First-principles data

When BiSbSn2O7 (Imma) is calculated with DFT-PBE, the mean distance from Sb to its 8 nearest neighbours is 2.517 Å.

We ran DFT-PBEsol on TiIrO4 (Cmmm) and found that its formation energy is -1.94 eV per atom.

We ran DFT-PBE on triclinic TiVP4O14 (P1) and found that its density is 2.776 g/cm³, its mean distance to the nearest neighbour is 1.576 Å, its lattice constant a is 4.890 Å, its lattice constant b is 6.957 Å, its lattice constant c is 8.130 Å and its mean distance from V to its 6 nearest neighbours is 1.933 Å.

We ran SevenNet-l3i5+D3(BJ) (machine-learned potential) on Bi4Sn3GeO14 (R-3m) and found that its formation energy is -1.57 eV per atom.

We ran DFT (r2SCAN) on a two-dimensional (2D) nanosheet of orthorhombic HfZrO3Te (Pmm2) (2 layers) (remark: doubtful) and found that its ionization energy is 5.28 eV.

We ran DFT-PBE on Ti3CN2 (Immm) and found that its lattice constant a is 3.021 Å, its lattice constant b is 4.267 Å, its lattice constant c is 9.087 Å, its density is 5.206 g/cm³, its mean distance to the nearest neighbour is 2.128 Å and its shortest distance between two atoms is 2.123 Å.

When a two-dimensional (2D) nanosheet of molybdenum selenide (MoSe2) is calculated with WC, the ionization energy is 5.45 eV.

When O substituting for N (site 1 of 3) in ZrTi4N5 (Immm) (10% O) is calculated with DFT (r2SCAN), the lattice constant a is 3.051 Å, the lattice constant b is 4.349 Å, the lattice constant c is 15.27 Å, the mean distance from the doped site to its 6 nearest neighbours is 2.266 Å and the change in volume per atom is 0.397 %.